Calculated properties

When Ru₃₅Ti₆₅ in amorphous form (liquid-quenched) is calculated with PBEsol (remark: one sample is partly crystalline; a learned potential made the glass), the representative Ru-to-nearest-Ru distance is 2.80 Å, the typical nearest-neighbor distance d_NN from Ru sites to Ti atoms is 2.45 Å and the representative Ti-to-nearest-Ti distance is 2.74 Å.

When Ru₂₄Ta₃₆N₄₀ in amorphous form (liquid-quenched) is calculated with PBEsol (remark: not fully relaxed; a learned potential made the glass), the representative Ru-to-nearest-Ru distance is 2.59 Å, the typical nearest-neighbor distance d_NN from Ru sites to Ta atoms is 2.60 Å, the typical nearest-neighbor distance d_NN from Ru sites to N atoms is 2.07 Å, the representative Ta-to-nearest-Ta distance is 2.99 Å, the typical nearest-neighbor distance d_NN from Ta sites to N atoms is 2.03 Å and the representative N-to-nearest-N distance is 2.69 Å.